DFT results

## polar orthorhombic hafnia (Pca2₁), Feᵢ
r2SCAN with HSE06 band edges results
remark: a lower state may be missing; the carriers may be the host's own; a charge may not be stable
highest stable charge: 5 e

## amorphous gallium zinc oxide with an atomic Ga:Zn ratio of 2:1, Ga atom (bonded to 4 O at 1.81 to 1.86 Å) (the higher in coupling of 2 such), non-defective cell, melt-quench realization 5
HSE06 on r2SCAN geometries results
remark: such values missed their lab check; a learned potential made the glass
quadrupole coupling C_Q of ⁷¹Ga: 11.3 MHz

## Al_Si at the CoSi₂(111) (Si-terminated)/TaN(0001) (WC-type, N-terminated) coincidence interface, 0.86 nm² of interface per solute atom, surface cell ratio 7:12, relative rotation 10.9°, residual TaN strain -2.2% / -2.2%
RPBE results
remark: the same calculation in r2SCAN missed its lab check; an idealized interface, with no sites tried inside the TaN; a lower structure may exist; the clean interface may be only metastable; the conductor would break within itself first; the fracture surfaces are metastable
Rice-Wang change in the work of separation per solute atom (negative if embrittling) (solute on the CoSi2 fracture surface): 0.77 eV

## 4H-SiC (P63mc), Mg on Si's site next to P on C's site, 4H polytype, charge +2, C3v symmetry, atom: the defect's Mg, with 4 C and 1 P as neighbours
RPBE at r2SCAN's lattice results
remark: the ground state's spin is unsure
single-atom (Einstein) wavenumber (stiffest axis, with all other atoms held): 388 cm-1

## Al₃Ni₂ (P-3m1), Cd_Al, most stable of the symmetry-inequivalent sites
PBEsol on r2SCAN geometries results
remark: not checked against measurements
solution energy (against bulk Cd and bulk Al): 1.37 eV

## O₂* → 2 O* over hfac-covered Rh(211) at an hfac density of 1.7 nm⁻², 1.78 nm² cell, hfac: hexafluoroacetylacetonate
rev-vdW-DF2 results
remark: this method missed its lab check on clean surfaces' barriers; the layer has a lower arrangement that the search missed; the search may have missed a lower arrangement of the layer; any barrier to entering the layer is left out
energy of the transition state relative to the gas-phase reactant: -1.80 eV

## hexagonal lanthana (P-3m1), Sc_La, charge -1, spin 1/2, about Cs symmetry, nucleus: La with 7 O at 2.36 to 2.84 Å, 5.34 Å from the atom with the most spin
DD-PBE0 on HSE06 geometries results
remark: the cell is far too small for this state
net spin on the atom (in its Voronoi cell): 0.061 electrons

## one Cl atom on a free-standing trigonal prismatic (1H) WS₂ monolayer with one top-plane S atom removed, where it ends up when dropped from above
rev-vdW-DF2 on r2SCAN+rVV10 geometries results
net spin moment: 1 μB

## bixbyite indium(III) oxide (Ia-3), Os_In, charge +3, spin 1, on the In site with 6 O at a mean 2.19 Å, about C2 symmetry, nucleus: In with 6 O at 2.13 to 2.41 Å, 3.43 Å from the atom with the most spin, mean of 2 alike
PBEsol on HSE06 geometries results
remark: the isotropic part lacks core polarization
isotropic ¹¹⁵In hyperfine coupling a: 83.8 MHz
axial ¹¹⁵In hyperfine coupling b (A∥ = a + 2b): 2.18 MHz

## tetragonal STO, Os_Ti, net spin moment: 1 μB for charge +3, 2 μB for charge +2
r2SCAN results
remark: depends on the cell's size; may include a distortion of the host itself; this method missed its lab check
transition level above valence band (+3/+2): 0.68 eV
transition level below conduction band (+3/+2): 1.62 eV

## wurtzite gallium nitride, Mn_Ga–Beᵢ center, charge +2, spin 2, about Cs symmetry, nucleus: Be with 3 N at 1.64 to 1.68 Å and 6 Ga at 2.24 to 2.61 Å, part of the defect, 3.84 Å from the atom with the most spin
DD-PBE0 on HSE06 geometries results
isotropic ⁹Be hyperfine coupling a: -1.26 MHz
axial ⁹Be hyperfine coupling b (A∥ = a + 2b): -0.25 MHz
quadrupole coupling eQVzz/h of ⁹Be: 1.82 MHz
net spin on the atom (in its Voronoi cell): 0.013 electrons

## Co substituting for Ti at the coincidence interface of C54 TiSi2(001) with Ta-terminated WC-type TaN(0001), one solute atom per 1.38 nm², matched at 7:19 surface cells, rotated by 4.2°, TaN strained by -1.2% and -1.8%, with a the shortest axis and c the longest
r2SCAN results
remark: this method missed its lab check; an idealized interface, with no sites tried inside the TaN; may depend strongly on the coverage; the host has moments that may be an artifact; the fracture surfaces are metastable; the conductor would break within itself first
Rice-Wang change in the work of separation per solute atom (negative if embrittling) (solute on the TiSi2 fracture surface): -0.27 eV
change in the work of separation per area (solute on the TiSi2 fracture surface): -0.03 J/m²

## amorphous indium gallium oxide with an atomic In:Ga ratio of 1:5, In atom (bonded to 6 O; 2.59 Å from the defect) at interstitial H (charge +1; as a hydroxyl; nearest metals Ga at 2.5 Å, In at 2.6 Å, Ga at 2.6 Å, Ga at 2.7 Å and In at 2.8 Å)
LAK on r2SCAN geometries results
remark: such values missed their lab check, which had only other elements; a learned potential made the glass
quadrupole coupling C_Q of ¹¹⁵In: -275 MHz

## NH₂/H-terminated Si(100)-(2×1) (one of each per dimer, all NH₂ on the same side of the dimer row), reaction N-H* + ZrCp(NMe2)3 → N-Zr(C5H5)(NMe2)2* + HNMe2 (first ligand exchange), 1.18 nm² supercell
rev-vdW-DF2//r2SCAN+rVV10 results
remark: not checked against measurements
adsorption energy before reaction (negative if bound): -0.70 eV
reaction energy (from the separated reactants to the separated products): -0.60 eV
reaction energy (from the separated reactants to the adsorbed products, before desorption): -0.79 eV
desorption energy of the gaseous product: 0.19 eV

## Al on Ga's site with added H near the interface of amorphous Al2O3 on β-Ga2O3(-201), 0.5 Å into the β-Ga2O3 from interface 1
HSE06 results
remark: one site in one model
net spin moment (charge state +1): 0.00 μB

## monoclinic ZrO2 (P21/c), La on Zr's site next to N on O's site, charge +1, spin 1/2, on the O site with 3 Zr at a mean 2.09 Å, about C1 symmetry, nucleus: Zr with 6 O at 2.06 to 2.29 Å and 1 N at 2.31 Å, 2.31 Å from the atom with the most spin
r2SCAN on HSE06 geometries results
remark: the isotropic part lacks core polarization; in a test radical the isotropic part was over 25% off the all-electron value
axial ⁹¹Zr hyperfine coupling b (A∥ = a + 2b): 0.71 MHz

## adsorbate-free anatase TiO₂(101), ordered monolayer of the carboxylic acid C8H8O2 (R-COOH → RCOO* + H*, R = benzyl, H* on a surface anion), molecular coverage 3.45 nm⁻², 2 per periodic cell
BEEF-vdW on rev-vdW-DF2 geometries results
remark: this kind of calculation missed its lab check; such changes were mostly too negative
change in work function on coating (the step in the vacuum level, with no band bending): -1.07 eV

## Ru at the Ir(111)/bcc Ta(110) coincidence interface, interfacial solute density of one atom per 0.77 nm², 6:5 surface cells in coincidence at 19.5°, tantalum layer strained by 0.8% and -1.3%
RPBE results
remark: not checked against measurements; an idealized interface, with no sites tried inside the Ta
segregation energy from a substitutional site in bulk Ir (negative if bound) (most stable site): 0.03 eV

## amorphous gallium zinc oxide with an atomic Ga:Zn ratio of 1:5, Zn atom (bonded to 4 O; 3.86 Å from the defect) at an O vacancy holding one H (charge +1; as H on metal; the missing O was bonded to 1 Ga and 2 Zn; nearest metals Zn at 1.7 Å, Zn at 1.9 Å, Ga at 2.4 Å, Zn at 2.8 Å and Zn at 2.8 Å)
LAK on r2SCAN geometries results
remark: such values missed their lab check; a learned potential made the glass
quadrupole coupling C_Q of ⁶⁷Zn: 13.6 MHz

## reaction AlH3(N(CH3)3)* → AlH2(N(CH3)3)* + H* on Al/Sc-terminated Al3Sc(111) precovered with 2.5 (MeCp) per nm², surface cell area 2.03 nm²
RPBE//rev-vdW-DF2 results
remark: the surface itself rearranges; the layer rearranges into a higher form than its reference, and a lower one may exist; it may split as it lands; may include a further rebuilding of the surface; the reactant is unbound in this method, so this means little
activation barrier from the adsorbed reactant: 0.47 eV

## amorphous indium zinc oxide with an atomic In:Zn ratio of 1:5, O atom (bonded to 4 Zn; 3.36 Å from the defect) at an O vacancy (charge 0; the missing O was bonded to 4 Zn; nearest metals Zn at 1.6 Å, Zn at 1.7 Å, Zn at 1.8 Å, Zn at 2.0 Å and Zn at 3.4 Å)
LAK on r2SCAN geometries results
remark: such values missed their lab check; a learned potential made the glass
quadrupole coupling C_Q of ¹⁷O: -1.44 MHz

## reaction Ir(hfac)(CO)2(g) + 5/4 N2H4(g) → Ir(s) + CF3CHO(g) + 2 HCN(g) + 3 CO(g) + 1/4 N2(g) + 3 HF(g), hfac: hexafluoroacetylacetonate
optB88-vdW//rev-vdW-DF2 results
remark: this method missed its lab check, putting depositions too far uphill
electronic reaction energy: 3.19 eV
reaction free energy with each gas at 1 bar (200 °C): -2.71 eV
reaction free energy with each gas at 1 bar (300 °C): -3.81 eV
reaction free energy with each gas at 1 bar (400 °C): -4.90 eV

## amorphous indium zinc oxide with an atomic In:Zn ratio of 2:1, In atom (with a share of the trapped electrons; neighbours O at 2.18, 2.21, 2.24 and 2.31 Å; nearest metal In at 2.81 Å; 2.14 Å from the defect) at an O vacancy holding one H (charge -1; as H on metal; the missing O was bonded to 3 In and 1 Zn; nearest metals In at 1.9 Å, In at 2.1 Å, In at 2.6 Å, Zn at 2.7 Å and In at 2.9 Å)
r2SCAN results
remark: a learned potential made the glass; it may ionize in a larger cell; metals trap two of the electrons, and in HSE06 such forms are almost never as stable as charge +1
gain of s electrons in the atom's sphere (relative to the same atom without the defect): 0.13

## cubic yttria (Ia-3), Ge_Y–V_Y center, charge -1, spin 1/2, on the Y site with 6 O at a mean 2.28 Å and the Y site with 6 O at a mean 2.28 Å, about C1 symmetry, nucleus: Ge with 4 O at 1.76 to 1.81 Å, part of the defect, 2.85 Å from the atom with the most spin
DD-PBE0 on HSE06 geometries results
remark: this charge is never the stable one
quadrupole coupling eQVzz/h of ⁷³Ge: 31.7 MHz
net spin on the atom (in its Voronoi cell): -0.004 electrons

## diffusion of the pair of substitutional Co and a vacancy on Ni sites along the (110) twin boundary in MnP-type NiSi
r2SCAN results
remark: not checked against measurements
migration barrier (along [001]): 2.27 eV
migration barrier (along [1-10]): 2.27 eV
migration barrier in the easiest direction minus the bulk's: -0.46 eV
migration barrier in the easiest direction minus the bulk's, plus the segregation energy: -0.90 eV

## α-quartz germania (P3₁21), Ti_Ge, net spin moment: 1 μB for charge +1, 0 μB for charge 0
HISS results
remark: the same atoms are lower as another defect; such values missed their lab check
vertical emission energy if radiative (electron capture at charge +1): 4.41 eV
vertical photoionization energy (hole release from charge +1): 2.50 eV

## CH on the Al/Co-terminated (110) surface of CoAl at an initial Al(CH₃) coverage of 3.3 nm⁻², surface cell area 0.91 nm²
optB88-vdW//rev-vdW-DF2 results
remark: the same calculation in rev-vdW-DF2 missed its lab check on clean surfaces
formation energy (against CH4(g) and H2(g)): 0.94 eV
change in adsorption energy from the clean surface (positive if weaker): 0.01 eV

## antipolar orthorhombic (Pbca) Hf0.5Zr0.5O2 with Ca on 6.25% of the cation sites and compensating vacancies on 3.12% of the O sites, clamped to the polar phase's (001) plane at +2% biaxial strain, in its own lowest orientation, one quasi-random Hf15Zr15Ca2O62 cell
PBEsol results
remark: not checked against measurements
shortest edge of the pseudocubic cell: 4.943 Å
middle edge of the pseudocubic cell: 5.140 Å
longest edge of the pseudocubic cell: 5.354 Å

## silica (P4₁2₁2), low-cristobalite structure, pulled along [001], all other stress components zero
r2SCAN results
remark: past the first instability in r2SCAN
transverse strain (along [100], at 16.2% tensile strain): 1.9 %
transverse strain (along [100], at 17.5% tensile strain): 1.4 %
transverse strain (along [100], at 20% tensile strain): 0.5 %
transverse strain (along [100], at 22.5% tensile strain): -0.4 %
transverse strain (along [100], at 25% tensile strain): -1.2 %
transverse strain (along [100], at 27.5% tensile strain): -2.0 %

## Ru(CH2CHCHCH2)(PhEt) adsorbed on Ru(0001) precovered with 3.8 NH per nm², 1.59 nm² cell, PhEt: ethylbenzene
optB88-vdW//rev-vdW-DF2 results
remark: the same calculation in rev-vdW-DF2 missed its lab check on clean surfaces; a bond is so stretched that an adsorbate may be little more than its pieces
adsorption energy (negative if bound): -2.31 eV
change in adsorption energy from the clean surface (positive if weaker): 1.11 eV

## Nb(CH₃)₃Cl₂ adsorbate on Si-terminated NbSi₂(10-12) bearing 7.8 Cl atoms nm⁻², surface cell area 1.53 nm²
rev-vdW-DF2 results
remark: this method missed its lab check on clean surfaces; the surface itself rearranges; an adsorbed state may be short-lived; the layer has a lower arrangement that the search missed; it binds differently on the clean surface
change in adsorption energy from the clean surface (positive if weaker): 1.24 eV

## AlP (F-43m) with C on 3.12% of the Al sites (7.6×10²⁰ cm⁻³), periodic array of neutral dopants, at the undoped r2SCAN lattice, no spin-orbit coupling
r2SCAN results
remark: not checked against measurements
shift of the valence band edge on doping (aligned at the host's cores): 0.033 eV
spectral weight kept by the valence band edge: 97 %
share of the valence band edge on C: 0.4 %
spin splitting of the valence band edge (minority minus majority): 0.012 eV
shift of the conduction band edge on doping (aligned at the host's cores): 0.003 eV
spectral weight kept by the conduction band edge: 94 %